compound  space group  case  functional  result
scandium titanium nitride ScTiN₂  P6₃/mmc  -  r²SCAN  formation energy -2.0 eV per atom
lithium cobalt phosphide LiCoP  P-62m  face: (0 0 1)  r2SCAN+rVV10, with faces that a learned potential relaxed and DFT didn't  formation energy of a 5 nm particle, from slabs that a learned potential relaxed and DFT didn't -0.414 eV per atom
TlDy₁₅O₂₅  P1  -  r²SCAN  depth of the self-trapped hole's level 2.71 eV; hole self-trapping energy 1.18 eV
cerium nitride CeN₂  C2/c  -  r²SCAN  density 6.93 g/cm³; energy above competing phases 31 meV/atom; cohesive energy 5.72 eV/atom